Simulation summary

Formula; Symmetry; Theory; Result
C13H16N4O3; P-1, #2; r2SCAN+rVV10; "elastic constant (C45) 3.7 GPa; elastic constant (C46) 2.8 GPa; elastic constant (C56) -0.1 GPa"
SrMg2Al2; I4/mmm; r2SCAN meta-GGA; "elastic constant (C11) 60.1 GPa; elastic constant (C12) 26.7 GPa; elastic constant (C13) 34.0 GPa; elastic constant (C33) 67.1 GPa; elastic constant (C44) 32.3 GPa; elastic constant (C66) 29.7 GPa"
La2PTe; R-3m, #166; r2SCAN+rVV10; "elastic constant (C11) 117 GPa; elastic constant (C12) 35.3 GPa; elastic constant (C13) 52.5 GPa; elastic constant (C33) 104 GPa; elastic constant (C44) 55.6 GPa; elastic constant (C14) 22.7 GPa"
TiTaCo2; P4/mmm; r2SCAN meta-GGA; "elastic constant (C11) 297 GPa; elastic constant (C12) 123 GPa; elastic constant (C13) 141 GPa; elastic constant (C33) 292 GPa; elastic constant (C44) 89.0 GPa; elastic constant (C66) 83.7 GPa"
Zn2Mg3Ca4; C2/m, #12; r2SCAN meta-GGA; elastic constant (C46) -4.4 GPa
Ca6Si3O11(OH)2; P-1; r2SCAN meta-GGA; "elastic constant (C11) 169 GPa; elastic constant (C12) 46.5 GPa; elastic constant (C13) 67.5 GPa; elastic constant (C22) 154 GPa; elastic constant (C23) 59.1 GPa; elastic constant (C33) 174 GPa"
SnLa3O; Cmmm, #65; r2SCAN+rVV10; "elastic constant (C11) 127 GPa; elastic constant (C12) 38.1 GPa; elastic constant (C13) 38.7 GPa; elastic constant (C22) 99.7 GPa; elastic constant (C23) 35.6 GPa; elastic constant (C33) 144 GPa"
NbZn7; Fm-3m; r2SCAN meta-GGA; "elastic constant (C11) 124 GPa; elastic constant (C12) 99.0 GPa; elastic constant (C44) 67.8 GPa"
Pt5TaTi4; P4/mmm, #123; r2SCAN meta-GGA; "elastic constant (C11) 420 GPa; elastic constant (C12) 77.9 GPa; elastic constant (C13) 154 GPa; elastic constant (C33) 381 GPa; elastic constant (C44) 120 GPa; elastic constant (C66) 49.2 GPa"
C12H9Cl2N5OZn2; C2/c, #15; r2SCAN+rVV10; "elastic constant (C44) 4.7 GPa; elastic constant (C55) 10.2 GPa; elastic constant (C66) 2.8 GPa; elastic constant (C15) -3.7 GPa; elastic constant (C25) -2.7 GPa; elastic constant (C35) -25.0 GPa"
IrNi4; I4/m, #87; r2SCAN meta-GGA; "elastic constant (C11) 353 GPa; elastic constant (C12) 168 GPa; elastic constant (C13) 195 GPa; elastic constant (C33) 325 GPa; elastic constant (C44) 145 GPa; elastic constant (C66) 122 GPa"
RuS2O8; C2/m, #12; r2SCAN+rVV10; "elastic constant (C11) 23.3 GPa; elastic constant (C12) 15.3 GPa; elastic constant (C13) 11.2 GPa; elastic constant (C22) 20.0 GPa; elastic constant (C23) 16.7 GPa; elastic constant (C33) 164 GPa"
BiLa4As2Te; P2/m, #10; r2SCAN+rVV10; elastic constant (C46) 20.5 GPa
C3H8O6P2Zn; P21/c, #14; r2SCAN+rVV10; "elastic constant (C11) 54.1 GPa; elastic constant (C12) 30.4 GPa; elastic constant (C13) 21.3 GPa; elastic constant (C22) 39.1 GPa; elastic constant (C23) 13.5 GPa; elastic constant (C33) 55.9 GPa"
ZrTiMn11; Cm; r2SCAN meta-GGA; elastic constant (C46) -12.7 GPa
Al2Ga8Mg; P-1, #2; r2SCAN meta-GGA; "elastic constant (C44) 9.3 GPa; elastic constant (C55) 18.1 GPa; elastic constant (C66) 16.6 GPa; elastic constant (C14) -3.6 GPa; elastic constant (C15) 1.9 GPa; elastic constant (C16) 0.0 GPa"
Zn2MgF6; P-31m, #162; r2SCAN meta-GGA; "elastic constant (C11) 171 GPa; elastic constant (C12) 86.0 GPa; elastic constant (C13) 81.1 GPa; elastic constant (C33) 125 GPa; elastic constant (C44) 59.4 GPa; elastic constant (C15) -0.5 GPa"
C6H4HgN4S2; C2/c, #15; r2SCAN+rVV10; elastic constant (C46) -0.5 GPa
Fe2Ni5Pt4; C2/m; r2SCAN meta-GGA; elastic constant (C46) -16.9 GPa
Zr3Sc2Ge4; P21/c, #14; r2SCAN meta-GGA; "elastic constant (C11) 206 GPa; elastic constant (C12) 66.9 GPa; elastic constant (C13) 62.9 GPa; elastic constant (C22) 207 GPa; elastic constant (C23) 68.0 GPa; elastic constant (C33) 204 GPa"
Sc4Pd5Al; P4/mmm; r2SCAN meta-GGA; "elastic constant (C11) 167 GPa; elastic constant (C12) 106 GPa; elastic constant (C13) 104 GPa; elastic constant (C33) 187 GPa; elastic constant (C44) 44.1 GPa; elastic constant (C66) 55.0 GPa"
Fe5Sr6O15; P1, #1; r2SCAN+U; "elastic constant (C45) 13.1 GPa; elastic constant (C46) 14.0 GPa; elastic constant (C56) 13.6 GPa"
Sc4SiCSb; Cmcm, #63; r2SCAN meta-GGA; "elastic constant (C44) 35.9 GPa; elastic constant (C55) 88.9 GPa; elastic constant (C66) 35.8 GPa"
Sc2Ni3Al9; C2/c; r2SCAN meta-GGA; "elastic constant (C44) 85.1 GPa; elastic constant (C55) 84.0 GPa; elastic constant (C66) 89.4 GPa; elastic constant (C15) 6.5 GPa; elastic constant (C25) -4.7 GPa; elastic constant (C35) 5.1 GPa"